DFT results

Calculations on SnSi₂O₆ in #5 with PBE yield a cell volume per atom of 14.5 Å³/atom. With PBE, we obtain for a (100) slab of BaCoNiAs₂ in #119 (8.1 Å thick layer) a density of states within about 0.2 eV of the Fermi energy of 0.687 states/eV per atom, a spin polarization ratio near the Fermi energy of 10.77 % and a largest local magnetic moment (spin contribution) of 0.358 Bohr magnetons. With LDA, we obtain for AlIn₂GaN₄ in #111 a θ_D from elastic constants of 509.0 K. With PET-OMat-S (machine-learned potential), we obtain for a (010) slab of C54 TiSi₂ (8.2 Å thick layer) a surface formation energy of 1.84 J/m^2. Calculations on a neutral missing Ir atom (6-fold site) in Sc₄Ir₇Si₆ in #229 (cell size N_atoms = 34) with LAK yield a density of states within about 0.4 eV of the Fermi energy of 0.434 states/eV per atom. Calculations on a neutral O vacancy (site 5 of 5) in YScSi2O7 in C2/m (44-atom cell) with PBEsol yield a calculated largest energy gap near the Fermi level of 2.978 eV and a calculated energy gap between occupied and unoccupied states of 2.978 eV. Calculations on a sheet of InGaSe2 in P63mc (3 layers) with LDA yield a cleaving energy of 0.16 J/m^2. Calculations on a (112̄0) slab of In₃NPAs in #156 (4.0 Å thick layer) with PBEsol yield an EA of 3.84 eV.